DFT results

Pd2Bi in P-62m, Ni substituting for Pd (13-fold site), 1 in 18
functional: DFT-PBEsol
average DOS within approximately ±0.4 eV of the Fermi level: 0.492 states/eV per atom

AuSn3Sb2 in I4/mmm, neutral point defect Va_Au, 30 atoms per supercell, pure elements as reference
functional: PET-OMat-S (machine-learned potential)
E_form: 0.7 eV

Sc5AuAl4 in P4/mmm, (110) surface, 4.8 Å film
functional: DFT-PBEsol
calculated energy band gap: 0.0 eV

Zr2Pd2InSb in I-42d
functional: PET-OMAD-S (machine-learned potential)
enthalpy of formation: -0.7 eV per atom

BaV3O8 in P2_1/m, point defect Ru_V (site 2 of 3), 1 out of 12
functional: DFT (r2SCAN)
total magnetization of the cell: 3 Bohr magnetons

tetragonal calcium wolframate, point defect Sb_W, dopant: Sb, 12.5%
functional: DFT (r2SCAN)
total magnetization of the cell: 1 Bohr magnetons
highest spin magnetic moment among all atomic sites: 0.109 Bohr magnetons

Rb2CdNiF6 in Fm-3m, neutral point defect Cu_i, 30-atom supercell
functional: hybrid DFT (HSE06)
remark: not the ground state
calculated maximum gap around the Fermi energy: 1.347 eV
calculated gap between the highest occupied and lowest unoccupied levels: 1.217 eV
total magnetization of the cell: 5 Bohr magnetons
highest spin magnetic moment among all atomic sites: 1.775 Bohr magnetons

LiTlHgTe2(001) surface in C2/m, 9.1 Å thick
functional: N12
remark: doubtful: it includes the strain energy of another functional's geometry
specific surface energy: 0.1 J/m²

WCo3Ni4 in I4/mmm
functional: DFT-PBEsol
average DOS within approximately ±0.4 eV of the Fermi level: 1.130 states/eV per atom
spin polarisation of the electronic states near the Fermi level: -34.56 %
highest spin magnetic moment among all atomic sites: 1.718 Bohr magnetons

Ti4Nb3 in I4/mmm, (110) surface, 9.2 Å film
functional: DFT-PBEsol
specific surface energy: 2.1 J/m²

K2SrCd2O4(010) surface in C2/m, 5.6 Å thick
functional: DFT-PBEsol
specific surface energy: 0.6 J/m²

YRh2Sn in P6_3/mmc, neutral point defect Va_Y, 32 atoms per supercell, pure elements as reference
functional: r2SCAN+SOC
remark: doubtful: it includes the strain energy of another functional's geometry
E_form: 4.6 eV

Ta2SnO6 in C2/c, point defect Fe_Sn, 1 out of 4
functional: hybrid DFT (HSE06)
unit cell dimension a: 17.37 Å
cell parameter along the b axis: 4.844 Å
unit-cell parameter c: 5.582 Å
average distance from the dopant site to its 4 nearest neighbors: 2.015 Å
atomic volume change ΔΩ/Ω_0: 0.219 %

AuCoF6 in P-1, 2D sheet, 3-layer
functional: rMS-RPBEl
valence band maximum below the vacuum level: 8.1 eV

Cd5HgTe6 in R3, neutral point defect Va_Te (site 4 of 4), 24-atom supercell
functional: DFT (r2SCAN)
mean outward displacement of first-shell atoms from the defect site: -0.394 Å
largest displacement magnitude among host-lattice atoms: 0.862 Å

Hf2ZrPd4Si4 in C2/m, neutral point defect Si_i, 33 atoms per supercell, pure elements as reference
functional: vdW-DF-cx
remark: doubtful: it includes the strain energy of another functional's geometry
E_form: 2.8 eV

Nb3MoIr6Co6 in Imm2
functional: DFT (r2SCAN)
average distance d_avg from Nb to the 12 nearest atoms: 2.698 Å

Mn3FeC4 in Pmm2
functional: DFT-PBEsol
incompressibility: 278 GPa

Zr2Si (dizirconium silicide) in I4/mcm, point defect Li_Si, 1 out of 8
functional: DFT (r2SCAN)
average DOS within approximately ±0.4 eV of the Fermi level: 0.656 states/eV per atom

YCuS2 in P3m1
functional: hybrid DFT (HSE06)
calculated energy band gap: 2.5 eV

In4SSe2Te3 in Cm
functional: DFT (LDA)
average DOS within approximately ±0.4 eV of the Fermi level: 0.200 states/eV per atom

PdSeICl in P-1
functional: r2SCAN+rVV10
effective mass of electrons: 0.58 mₑ

W2Co in I4/mcm
functional: DFT-PBEsol
cell volume per atom: 14 Å³/atom

LaAg3Sb2 in P-3m1
functional: HISS
remark: doubtful: the gap is so narrow that the bands may be inverted
effective mass of electrons: 0.11 mₑ

Sc2C (discandium carbide) in R-3m, (10-11) face, 14.1 Å thick
functional: HISS
remark: doubtful: it includes the strain energy of another functional's geometry
specific surface energy: 1.8 J/m²

SrCo3Rh2P2 in Cm
functional: DFT (r2SCAN)
cell volume per atom: 14 Å³/atom

Zr4GeSi in P4/mcc, (101) surface, 4.1 Å film
functional: DFT (r2SCAN)
average distance from each atom to its closest neighbor: 2.746 Å
distance between the top and bottom atomic planes of the slab: 2.652 Å
closest atom–atom distance: 2.565 Å

CoCu4Al2 in R-3m, point defect Fe_Cu (next to 12 Cu), dopant: Fe, 6.25%
functional: DFT (r2SCAN)
unit cell dimension a: 2.647 Å
unit-cell parameter c: 42.53 Å
average distance from the dopant site to its 12 nearest neighbors: 2.591 Å
atomic volume change ΔΩ/Ω_0: 0.491 %

Ti4FeNi in Cmmm
functional: PET-OMat-S (machine-learned potential)
cell volume per atom: 14 Å³/atom

Mg4PdZn2 in R-3m, point defect Mn_Mg (7-fold site), 1 out of 16
functional: DFT (r2SCAN)
average DOS within approximately ±0.4 eV of the Fermi level: 0.330 states/eV per atom
spin polarisation of the electronic states near the Fermi level: -7.36 %
total magnetization of the cell: 4.186 Bohr magnetons
highest spin magnetic moment among all atomic sites: 4.210 Bohr magnetons

TiRuFeGe in F-43m, neutral point defect Va_Ge, 32-atom supercell
functional: SOGGA
remark: doubtful: the moment doesn't fit the electron count, so bands are partly filled on this k-mesh
total magnetization of the cell: 2.743 Bohr magnetons
highest spin magnetic moment among all atomic sites: 0.543 Bohr magnetons

Sc4Sb3Se in Cmmm
functional: DFT (r2SCAN)
average DOS within approximately ±0.4 eV of the Fermi level: 0.341 states/eV per atom